| compound | space group | theory | result |
|---|---|---|---|
| In3FeSc4 | P4/mmm, no. 123 | DFT-r2SCAN | resistivity times mean free path along worst axis 188 ×10⁻¹⁶ Ω m² |
| Fe2PdPt6 | C2/m | DFT-r2SCAN | magnetisation 0.78 T; spin polarisation at Fermi level -30 % |
| Ga2Ag | P-3m1, no. 164 | DFT-r2SCAN | interband ε2 (3 eV) 12; interband ε2 (5 eV) 2.9 |
| Ga2In3Mg4 | C2/m, no. 12 | DFT-r2SCAN | mean Bader charge (Mg) 1.46 e; mean Bader charge (In) -0.94 e; mean Bader charge (Ga) -1.52 e |